| Crystal | System | Functional | Remark | Log10 of the net rate per site in s⁻¹, ignoring competing reactions (250 °C) | Log10 of the net rate per site in s⁻¹, ignoring competing reactions (400 °C) | Log10 of the net rate per site in s⁻¹, ignoring competing reactions (550 °C) |
|---|---|---|---|---|---|---|
| SiOCH, modeled as methylated amorphous SiO$_2$ with 2.8 Si-CH$_3$ and 1.4 OH per nm² | reaction [C4H9O3P]H* + MoCl5 → [C4H9O3P]MoCl4* + HCl at a full inhibitor layer of butylphosphonic acid (bound by BuPO3H2 + OH* → PC4H10O3* + H2O; 0.7 per nm²), 1.45 nm² cell, gas at 10 Pa | transition-state theory on optB88-vdW//r2SCAN+rVV10 | not checked against measurements; a chelated product may be lower; one patch of a glass that a learned potential made; the slab may have a lower form; with estimated vibrations | 3.4 | 3.3 | 2.8 |